Simulation summary

Crystal & Space group & Functional & Result \\
\hline
Cu2HgGeS2Te2 & Fmm2 & r2SCAN meta-GGA & d_max from Cu to its first coordination shell 2.574 Å \\
intermetallic MgZrZnSn & Pmmm & PET-MAD-S 1.6 (machine-learned potential) & lowest Γ-point phonon frequency excluding acoustic modes (imaginary reported as negative) 105.0 cm-1 \\
yttrium boride Y5B & C2/m & DFT (PBEsol) & electronic DOS in a window of about ±0.4 eV centered on the Fermi energy 1.395 states/eV per atom; highest Gamma-point phonon wavenumber of the calculated cell 430.6 cm-1 \\
ordered ZnS0.2Te0.8 & R3m & HSE03+SOC & theoretical bandgap 1.00 eV \\